DFT results

protonolysis reaction WCl6 + CH3C(O)OH → W(CH3C(O)O)Cl5 + HCl in the gas phase
functional: ωB97X-D3(BJ)
W–Cl bond distance (reacting bond, first reactant): 2.27 Å
Mayer's bond order for the reacting tungsten-chlorine bond in the first-listed reactant: 1.17
W partial charge in the first reactant (Hirshfeld scheme): 0.57 e
length of the reacting H–O bond in the second reactant: 0.97 Å
Mayer bond order (MBO) of the reactive H–O bond in the second reactant: 0.95

vapor-phase reaction Cp₂WH₂ + BCl3 ⟶ Cp₂W(H)Cl + BHCl2
functional: ωB97X-D3(BJ)
interatomic distance R(W-Cl) of the newly created bond in the first product: 2.45 Å
BO_Mayer(W–Cl) of the new bond in product 1: 0.83
Hirshfeld charge of W in the first product: 0.27 e
r(B–H) for the bond formed in the second product: 1.19 Å
Mayer bond order of the new B-H bond in the second product: 0.98
Hirshfeld charge on B in the second product: 0.16 e

the gas-phase protolysis WCl5F + HF → WCl4F2 + HCl
functional: ωB97X-D3(BJ)
W–Cl bond distance (reacting bond, first reactant): 2.26 Å
Mayer's bond order for the reacting tungsten-chlorine bond in the first-listed reactant: 1.24
W partial charge in the first reactant (Hirshfeld scheme): 0.63 e
length of the reacting H–F bond in the second reactant: 0.93 Å
Mayer bond order (MBO) of the reactive H–F bond in the second reactant: 0.97

WHCl5 + H2 → WH2Cl4 + HCl (gas-phase protonolysis)
functional: ωB97X-D3(BJ)
W–Cl bond distance (reacting bond, first reactant): 2.28 Å
Mayer's bond order for the reacting tungsten-chlorine bond in the first-listed reactant: 1.12
W partial charge in the first reactant (Hirshfeld scheme): 0.53 e
H-H bond length (reacting bond, second reactant): 0.76 Å
Mayer bond order (MBO) of the second reactant's reacting H–H bond: 1.00

the transition state of the gas-phase insertion WO2Cl2 + GeH2 → WO2(GeH2Cl)Cl, singlet path, step 2 of 2
functional: ωB97X-D3(BJ)
d(W–Cl) for the bond broken by the reaction: 3.20 Å
Mayer bond order (MBO) of the W–Cl bond cleaved during the reaction: 0.13
W-Ge internuclear distance for the bond formed in going from reactants to products: 2.56 Å
Mayer bond index of the W-Ge bond that the reaction creates: 0.86
Ge-Cl internuclear distance for the bond formed in going from reactants to products: 2.19 Å
Mayer bond index of the Ge-Cl bond that the reaction creates: 0.94

an intermediate of the gas-phase ligand exchange W(CH3)Cl4 + Al(CH3)3 → W(CH3)2Cl3 + Al(CH3)2Cl, doublet, with both the old and the new bonds
functional: ωB97X-D3(BJ)
d(W–Cl) for the bond broken by the reaction: 2.70 Å
Mayer bond order (MBO) of the W–Cl bond cleaved during the reaction: 0.38
d(Al–C) for the bond broken by the reaction: 2.40 Å
Mayer bond order (MBO) of the Al–C bond cleaved during the reaction: 0.28
W-C internuclear distance for the bond formed in going from reactants to products: 2.15 Å
Mayer bond index of the W-C bond that the reaction creates: 0.97

the product complex of the gas-phase ligand exchange WH3(O)Cl + SiH4 → WH4(O) + SiH3Cl, singlet
functional: ωB97X-V
d(W–Cl) for the bond broken by the reaction: 4.33 Å
Mayer bond order (MBO) of the W–Cl bond cleaved during the reaction: 0.03
d(Si–H) for the bond broken by the reaction: 1.94 Å
Mayer bond order (MBO) of the Si–H bond cleaved during the reaction: 0.28
W-H internuclear distance for the bond formed in going from reactants to products: 1.76 Å
Mayer bond index of the W-H bond that the reaction creates: 0.65